First-principles data

We ran r2SCAN on AlB<sub>11</sub>C<sub>3</sub>N<sub>10</sub> in Aem2 and found that its formation energy per atom is -1.02 eV atom⁻¹. We ran r²SCAN+rVV10 on tin monosulfide in P1 (spin polarisation off) and found that its formation energy per atom is -0.51 eV atom⁻¹. Experiment gives SnS (Pnma) a formation enthalpy of -101.8 kJ/mol (298 K). We ran r2SCAN on Y<sub>3</sub>K<sub>2</sub>BO<sub>4</sub>N<sub>2</sub> in R-3m and found that its formation energy per atom is -2.53 eV atom⁻¹. We ran r²SCAN+rVV10 on BiGaS3 in Ama2 and found that its formation energy per atom is -0.59 eV atom⁻¹. When YHfN2 in I41/amd is calculated with r2SCAN, the formation energy per atom is -1.91 eV atom⁻¹. We ran PBEsol on W<sub>2</sub>Ti<sub>7</sub>C<sub>6</sub>Sb<sub>2</sub> in C2/m and found that its formation energy per atom is -0.67 eV atom⁻¹. When PdScLu in I4<sub>1</sub>22 is calculated with r2SCAN, the formation energy per atom is -0.66 eV atom⁻¹. We ran r²SCAN+rVV10 on Bi<sub>25</sub>In<sub>27</sub>O in P1 and found that its formation energy per atom is -0.06 eV atom⁻¹. We ran r²SCAN+U on trititanium pentoxide in C2/m and found that its formation energy per atom is -3.19 eV atom⁻¹. Experimentally, Ti3O5 (C2/m) has a formation enthalpy of -2459.4 kJ/mol (298 K). We ran r2SCAN on TlRhO3 in Pnma and found that its formation energy per atom is -0.85 eV atom⁻¹. When AlHf<sub>6</sub>Ge<sub>13</sub>O<sub>42</sub>As in P-1 is calculated with r2SCAN, the formation energy per atom is -2.35 eV atom⁻¹. We ran r2SCAN on TiLi<sub>2</sub>Br<sub>2</sub>Cl<sub>4</sub> in P4<sub>2</sub>/mnm and found that its formation energy per atom is -1.76 eV atom⁻¹.